1. LaScPd2 (P4/mmm), (110) surface, 7.2 Å film: LDA E_vac − EF 3.28 eV